Crystal & System & Method & Remark & Result \\
\hline
thermal ALD of PtSi on Si-terminated PtSi(011) (axes b < a < c) from Pt(CH3)2(cod), then SiH3N(CH3)2 & doses: 10 Pa for 2 s then 100 Pa for 10 s, with 5 s purges, cod: 1,5-cyclooctadiene & a mean-field microkinetic model on RPBE//rev-vdW-DF2 (worse than guessing on published processes) & this model missed its lab check; growth from the precursor alone may be false; the model has no sink for the precursor's carbon, so any that stays limits growth; saturation is unsure, as dense layers rebuild the surface; no growth of PtSi; that may be false, as this functional puts deposition too far uphill; not yet steady & net Pt growth per cycle at 200 °C 0.00 atoms/nm²; net Si growth per cycle at 200 °C 0.00 atoms/nm² \\
thermal ALD of Pt on Pt(111) from Pt(CH3)3Cp, then CH3CH2I, then H2 & doses: 10 Pa for 2 s then 100 Pa for 10 s then 100 Pa for 10 s, with 5 s purges & a mean-field microkinetic model on r2SCAN+rVV10//rev-vdW-DF2 (worse than guessing on published processes) & this model missed its lab check; the precursor already loosens a ligand as it lands; the model has no sink for the precursor's carbon, so any that stays limits growth; self-limited growth & net Pt growth per cycle at 300 °C 0.51 atoms/nm²; net Pt growth per cycle at 400 °C 2.2 atoms/nm² \\